DFT results

Sc2MnNiAu8 (space group I4/mmm, tetragonal) by DFT-r2SCAN => D(E) averaged from about 0.4 eV below to about 0.4 eV above EF 0.448 states/eV per atom, spin polarization P close to the Fermi level -21.20 %, maximum local spin moment 4.319 Bohr magnetons
YLu3Zr2P6 (space group Amm2, orthorhombic), (010) biaxial strain, ε∥ = +1.5%, ε⊥ = 0 by DFT-HSE06 => D(E) averaged from about 0.4 eV below to about 0.4 eV above EF 0.224 states/eV per atom, E(ε) − E(0) 8.022 meV/atom, mean in-plane stress (negative in compression) 4.072 GPa
LaMn2Ge2N (space group Cmmm), +2% biaxial strain in the (001) plane, other dimensions held by DFT-HSE06 => D(E) averaged from about 0.4 eV below to about 0.4 eV above EF 0.382 states/eV per atom, maximum local spin moment 3.920 Bohr magnetons, E(ε) − E(0) 8.091 meV/atom, mean in-plane stress (negative in compression) 3.636 GPa
CrPdFeNi3 (space group R3m, rhombohedral) by AM05 (remark: not the ground state) => D(E) averaged from about 0.4 eV below to about 0.4 eV above EF 1.558 states/eV per atom, spin polarization P close to the Fermi level 11.01 %, maximum local spin moment 2.844 Bohr magnetons
LaSc2In2Ga (space group I4/mmm, tetragonal) by DFT-r2SCAN => D(E) averaged from about 0.4 eV below to about 0.4 eV above EF 0.625 states/eV per atom, maximum zone-centre phonon frequency ω_max of the modelled cell 228.5 1/cm, enthalpy of mixing ΔH_mix from the P4/mmm end members LaSc2In3 and LaSc2Ga3 24.11 meV/atom
Fe4AlGa3Ge4 (space group I4mm, tetragonal) by SCAN => D(E) averaged from about 0.4 eV below to about 0.4 eV above EF 0.512 states/eV per atom
ordered HfTe0.5Se2.5 (space group Pm, monoclinic) by BEEF-vdW => D(E) averaged from about 0.4 eV below to about 0.4 eV above EF 0.123 states/eV per atom, enthalpy of mixing ΔH_mix from the P21/m end members HfSe3 and HfTe3 -6.444 meV/atom
VW2MoSi8 (space group Cmmm, orthorhombic) by optB86b-vdW => D(E) averaged from about 0.4 eV below to about 0.4 eV above EF 0.254 states/eV per atom
ordered Hf2Se0.5S0.5 (space group Amm2, orthorhombic) by DFT-r2SCAN => D(E) averaged from about 0.4 eV below to about 0.4 eV above EF 0.423 states/eV per atom
Hf2CrN (space group P-3m1, trigonal) by DFT-HSE06 => D(E) averaged from about 0.4 eV below to about 0.4 eV above EF 0.398 states/eV per atom, maximum local spin moment 4.118 Bohr magnetons
MnIn12 (space group Im-3) by DFT-r2SCAN => D(E) averaged from about 0.4 eV below to about 0.4 eV above EF 0.451 states/eV per atom, spin polarization P close to the Fermi level -10.15 %, maximum local spin moment 4.251 Bohr magnetons
NbSnO4 (space group P2_13, cubic) by DFT-PBEsol => D(E) averaged from about 0.4 eV below to about 0.4 eV above EF 0.203 states/eV per atom
LaTa2Ir2 (space group Fmmm) by optB88-vdW => D(E) averaged from about 0.4 eV below to about 0.4 eV above EF 0.625 states/eV per atom
AgMg3Zn2 (space group Amm2) by DFT-r2SCAN => D(E) averaged from about 0.4 eV below to about 0.4 eV above EF 0.248 states/eV per atom, maximum zone-centre phonon frequency ω_max of the modelled cell 300.1 1/cm, enthalpy of mixing ΔH_mix from the P-62m end members AgZn5 and AgMg5 -34.86 meV/atom
fluorite-type CoSi2 (space group Fm-3m) by revTPSS => D(E) averaged from about 0.4 eV below to about 0.4 eV above EF 0.318 states/eV per atom
AgGeSb (space group P213) by TPSS (remark: doubtful) => D(E) averaged from about 0.4 eV below to about 0.4 eV above EF 0.519 states/eV per atom
ordered Ge0.5Si4.5C (space group Pmm2, orthorhombic), uniaxial strain ε = +1.6% along [100] by HSEsol => D(E) averaged from about 0.4 eV below to about 0.4 eV above EF 0.031 states/eV per atom, E(ε) − E(0) 2.555 meV/atom, σ_uniaxial (tensile > 0) 3.060 GPa
Ta4Au (space group I4/m, tetragonal) by vdW-DF3-opt2 => D(E) averaged from about 0.4 eV below to about 0.4 eV above EF 0.874 states/eV per atom
Ca3MgCu2 (space group P4/mmm, tetragonal) by DFT (LDA) => D(E) averaged from about 0.4 eV below to about 0.4 eV above EF 0.745 states/eV per atom
In3GaAsN2Sb (space group Cm) by AM05 => D(E) averaged from about 0.4 eV below to about 0.4 eV above EF 0.161 states/eV per atom
NiS (space group Fm-3m) by HISS (remark: doubtful: a missing or small moment may come from starting with too little spin, or none) => D(E) averaged from about 0.4 eV below to about 0.4 eV above EF 0.469 states/eV per atom, maximum zone-centre phonon frequency ω_max of the modelled cell 316.2 1/cm
TiNbC (space group Cm) by DFT-HSE06 => D(E) averaged from about 0.4 eV below to about 0.4 eV above EF 0.491 states/eV per atom
La2W4Pb3SiC2 (space group I4mm, tetragonal) by DFT-PBEsol => D(E) averaged from about 0.4 eV below to about 0.4 eV above EF 0.572 states/eV per atom, G_VRH 67.19 GPa, VRH-averaged elastic modulus E 170.7 GPa, elastic stiffness coefficient c11 271.0 GPa, elastic stiffness coefficient c12 126.9 GPa, elastic stiffness coefficient c13 77.77 GPa
L10 IrMn by DFT-PBEsol => D(E) averaged from about 0.4 eV below to about 0.4 eV above EF 0.974 states/eV per atom, maximum local spin moment 2.006 Bohr magnetons
Rh4As4Te3S (space group Cm, monoclinic), constrained to the Rh4As4Se3S lattice by DFT-PBEsol => D(E) averaged from about 0.4 eV below to about 0.4 eV above EF 0.117 states/eV per atom
TiAg (space group P-6m2, hexagonal), 1:1 superlattice by DFT-HSE06 => D(E) averaged from about 0.4 eV below to about 0.4 eV above EF 0.937 states/eV per atom
Mn4Zn3GaSi4 (space group Amm2, orthorhombic) by DFT-r2SCAN => D(E) averaged from about 0.4 eV below to about 0.4 eV above EF 0.348 states/eV per atom, spin polarization P close to the Fermi level -26.70 %, maximum local spin moment 2.370 Bohr magnetons
CrCo2GaC (space group P4/mmm, tetragonal) by DFT (LDA) => D(E) averaged from about 0.4 eV below to about 0.4 eV above EF 0.923 states/eV per atom, spin polarization P close to the Fermi level -22.95 %, maximum local spin moment 1.125 Bohr magnetons
Ta3Co5 (space group Cmmm) by TM => D(E) averaged from about 0.4 eV below to about 0.4 eV above EF 0.919 states/eV per atom
Zr6CB5 (space group P4/mmm, tetragonal) by DFT-r2SCAN => D(E) averaged from about 0.4 eV below to about 0.4 eV above EF 0.524 states/eV per atom
AuAg2Sn (space group C2/m) by DFT-PBEsol => D(E) averaged from about 0.4 eV below to about 0.4 eV above EF 0.307 states/eV per atom
Y2Co2RhGe (space group C2/m) by DFT-HSE06 => D(E) averaged from about 0.4 eV below to about 0.4 eV above EF 0.477 states/eV per atom, G_VRH 46.89 GPa, VRH-averaged elastic modulus E 126.0 GPa, maximum zone-centre phonon frequency ω_max of the modelled cell 296.8 1/cm, enthalpy of mixing ΔH_mix from the R-3m end members Y2Rh3Ge and Y2Co3Ge -1.578 meV/atom, ν (Hill average) 0.344